Crystal & Symmetry & System & Functional & Remark & Result \\
\hline
rhombohedral AgNiTe$_2$ & R-3m & - & SevenNet-l3i5 (machine-learned potential) & - & volume 22.5 Å³/atom \\
trigonal SrCoO$_2$ & P3$_1$21 & - & rigid-ion Morse (force field) & - & bulk modulus 78 GPa \\
tetragonal Cr$_2$FeCoAl$_8$ & I4/mmm & - & DFT (PBEsol) & not the ground state & elastic constant C13 101.6 GPa; elastic constant C33 189.4 GPa; elastic constant C44 152.2 GPa; largest spin moment on one atom 1.775 μB; Poisson's ratio (Hill average) 0.252; longitudinal speed of sound in a polycrystal 7.366 km/s \\
Ti3V3C4Si2 & P3m1 & - & DFT (r2SCAN) & - & resistivity from phonons at 300 K (in the basal plane) 15.18 μΩ cm; resistivity from phonons at 300 K (along c) 58.40 μΩ cm; electron-phonon coupling constant λ 0.289; electrons' mean free path at 300 K 11.14 nm \\
orthorhombic Pt$_2$NiGe & Fmmm & - & DFT (PBEsol) & - & volume 13.7 Å³/atom \\
cubic MgIn$_3$O & Pm-3m & - & DFT (LDA) & without LO-TO splitting & highest zone-center phonon 170 cm-1 \\
monoclinic La$_4$Te$_2$Se$_2$H$_3$F & Cm & - & PET-MAD-S 1.6 (machine-learned potential) & - & bulk modulus 67 GPa \\
orthorhombic Ga$_2$BP$_3$ & Imm2 & - & ωB97X & - & calculated band gap 6.20 eV \\
tetragonal YCoAl$_5$ & P4/mmm & - & DFT (LDA) & - & density of states within about 0.2 eV of the Fermi level 0.273 states/eV per atom \\
NiAgIn & F-43m & - & DFT (r2SCAN) & - & resistivity at 300 K 6.1 μΩ cm \\
tetragonal CaZnW$_2$O$_8$ & I-4 & - & AM05 & - & mean electronic relative permittivity 4.482; long-wavelength refractive index (mean over directions) 2.117; birefringence (extraordinary less ordinary index) 0.001 \\
tetragonal Sc$_4$Nb$_4$Sn$_3$Ge & I4mm & - & DFT (r2SCAN) & - & formation energy -0.54 eV/atom \\
NiGeN2 & P63/mmc & - & DFT (LDA) & - & density of states within about 0.2 eV of the Fermi level 0.317 states/eV per atom \\
cubic LuCu$_4$In & F-43m & +3.6% equibiaxial strain in (001), other strain components zero & DFT (r2SCAN) & - & lowest optical phonon at the zone centre (negative if imaginary) 98.04 cm⁻¹ \\
cubic TiRhNiAl & F-43m & - & optB88-vdW & - & volume 13.6 Å³/atom \\
tetragonal Ca$_2$MgNAs & P4/mmm & - & DFT (LDA) & - & lowest optical phonon at the zone centre (negative if imaginary) 60.15 cm⁻¹ \\
1T-palladium diselenide & - & under 10 GPa pressure & DFT (r2SCAN) & - & lowest optical phonon at the zone centre (negative if imaginary) 106.1 cm⁻¹ \\
IrRhZnSi & F-43m & - & hybrid DFT (HSE06) & - & elastic constant C44 71.71 GPa; Poisson's ratio (Hill average) 0.384; longitudinal speed of sound in a polycrystal 5.193 km/s; transverse speed of sound in a polycrystal 2.252 km/s; elastic Debye temperature 322.9 K \\
Bi2SeSTe & Cm, no. 8 & - & DFT (LDA) & doubtful: it includes the strain energy of another functional's geometry & energy of mixing from Bi2Se2Te and Bi2S2Te in the R-3m structure 0.001 meV/atom \\
rhombohedral TiTaNb$_2$Mo$_4$ & R-3m & in the TiTaW$_2$Mo$_4$ lattice & DFT (PBEsol) & - & resistivity at 300 K 8.8 μΩ cm \\
Ca2Rh2Ag & Immm & - & optB88-vdW & doubtful: it includes the strain energy of another functional's geometry & formation energy -0.40 eV/atom \\
tetragonal Ti$_4$Cr & I4/m & +3% equibiaxial strain in (001), other strain components zero & DFT (r2SCAN) & without LO-TO splitting & highest zone-center phonon 255 cm-1 \\
WPt & Pmma & - & PET-OMat-S (machine-learned potential) & without LO-TO splitting & highest zone-center phonon 183 cm-1 \\
rhombohedral Al$_7$PAs$_4$Sb$_2$ & R3m & - & DFT (r2SCAN) & - & density 3.723 g/cm³; mean distance to the nearest neighbour 2.470 Å; lattice constant a 4.093 Å; mean distance from the Al site to its 4 nearest neighbours 2.511 Å \\
Al2Co & P4/mmm & - & PET-OMat-S (machine-learned potential) & - & volume 14.9 Å³/atom \\
D019 titanium trialuminide & - & - & PBEsol+DMFT & - & largest lasting moment of a d shell in the paramagnet 0.180 μB; largest instantaneous moment of a d shell 1.675 μB; mass enhancement of the quasiparticles 1.142 \\
PrNiSi2 & Amm2 & - & DFT (r2SCAN) & - & volume 20.7 Å³/atom \\
Ag2FePbS4 & Fmm2, no. 42 & - & rev-vdW-DF2 & - & magnetic moment 0.00 μB/atom \\
monoclinic CaZn$_2$PBr$_3$ & Pm & - & optPBE-vdW & doubtful: it relaxed to a cell whose proportions differ from the given one's by over 8% & formation energy -1.18 eV/atom \\
rhombohedral Ga$_2$B$_2$P$_3$Sb & R3m & - & DFT (LDA) & - & volume 17.0 Å³/atom \\
tetragonal InBN$_2$ & I-42d & - & revTPSS & - & volume 9.7 Å³/atom \\
monoclinic Y$_3$Zn$_2$CdIn$_6$ & C2/m & - & TM & - & density of states within about 0.4 eV of the Fermi level 0.359 states/eV per atom \\